DFT results

The etch step (*N)SiF3 + HF(g) + H2O(g) → *NH + H2O(g) + SiF4(g) (HF breaking the last Si-N back bond, with H2O as the proton's relay; once the site has reacted with 2 HF) on amorphous Si3N4 with 4.3 F and 4.3 NH per nm² (at the Si that starts bonded to F at 1.57, F at 1.57, F at 1.58 and N at 1.68 Å, whose 1.68 Å bond breaks, 1.16 nm² cell) was studied in transition-state theory on rev-vdW-DF2//r2SCAN+rVV10 (remark: r2SCAN+rVV10 missed its lab check on barriers; a higher saddle may lie on the way; its edge-sharing tetrahedra may be unusually reactive; one patch of a glass that a learned potential made; one site of one small amorphous model; the reference surface relaxed to a lower form; the surface is metastable, as it has a lower form), where its log10 of the elementary-step rate constant in s⁻¹ from the adsorbed state at T = 25 °C equals -6.8, its log10 of the elementary-step rate constant in s⁻¹ from the adsorbed state at T = 250 °C equals 0.3 and its log10 of the elementary-step rate constant in s⁻¹ from the adsorbed state at T = 600 °C equals 4.0.
Within TASK, an O dangling bond backed by one Si near the amorphous SiO$_{2}$/monolayer MoS$_{2}$ interface (1.1 Å into the amorphous SiO2 from interface 1) (remark: one site in one model; shallow levels aren't counted; a charge that is stable in HSE06 wasn't tried in r2SCAN) is found to have a stable charge state across the band gap of monolayer MoS$_{2}$ of -1 e.
LuAlSi (space group Cmcm) was studied in TASK (remark: not checked against measurements), where its ballistic conductance per unit area across the (111) plane equals 0.446 ×10¹⁵ S/m² and its mean ballistic G/A, averaged over all planes equals 0.394 ×10¹⁵ S/m².
Within r2SCAN+rVV10, the reaction Si-CH3 + CH3OH → Si-OCH3 + CH4 of one molecule with one Si-CH3 bond in porous OSG (SiCOH) with CH3/Si = 2/3 (Si$_{27}$C$_{18}$O$_{45}$H$_{54}$ cell) (at one 1.84 Å bond picked for a low transition state, with the attacked Si bonded to 3 O and 1 C, and the leaving C to 3 H and 1 Si at angles of 111°, 111° and 112° to the bond) (remark: barely checked against measurements; the glass is a bond-switching model; probably about 0.2 eV too low, to judge by coupled cluster on molecules) is found to have an E(TS) − E(free molecule) − E(empty glass) of 1.47 eV and an activation energy E$_{a}$ from the lowest-energy pre-reaction state at the bond of 2.04 eV.
Within r2SCAN+rVV10//rev-vdW-DF2, CH$_{3}$CH$_{2}$I(ads) → CH$_{3}$CHI(ads) + H(ads) on Rh(111) at an I precoverage of 5.0 nm⁻² (1.01 nm² cell) (remark: the same calculation in rev-vdW-DF2 missed its lab check on clean surfaces' barriers; the slab's lower magnetic state isn't used; the clean surface's value is doubtful) is found to have a ΔΔE_TS (covered − clean, each vs. gas phase) of 1.59 eV.
The point defect Co$_{Ir}$ in iridium oxide (IrO$_{2}$) (space group P4$_{2}$/mnm) was studied in PBEsol on r2SCAN geometries (remark: not checked against measurements), where its heat of solution of cobalt (references: bulk Co and bulk Ir) equals -0.36 eV.
CH$_{3}$CH$_{2}$C(ads) → CH$_{3}$CHC(ads) + H(ads) on Si-terminated Mo$_{5}$Si$_{3}$(110) was studied in harmonic transition-state theory on r2SCAN+rVV10//rev-vdW-DF2 (remark: the same calculation in rev-vdW-DF2 missed its lab check on barriers), where its log10(k$_{f}$/s⁻¹) at 200 °C equals 8.9, its log10(k$_{f}$/s⁻¹) at 300 °C equals 9.5, its log10(k$_{f}$/s⁻¹) at 400 °C equals 10.0 and its log10 k$_{b}$ (s⁻¹ per site, unit coverages) at 300 °C equals 8.6.
Within r²SCAN, a (100)-oriented Cu$_{3}$Sn surface (space group Pmmn) (D0a structure, axes b < c < a, 16.4 Å slab, relaxed in the 1×1 cell, cut between atomic planes 1.35 Å apart, with Cu and Sn outermost on one side and Cu on the other, on the side cut with Cu and Sn outermost, for the Cu atom 1.41 Å below the outermost atom) is found to have a z − z$_{bulk}$ (z along the outward surface normal) of 0.05 Å, a magnitude of the lateral shift from the unrelaxed bulk position of 0.00 Å, a Bader charge of -0.14 e and a shortest Cu-Cu interatomic distance of 2.578 Å.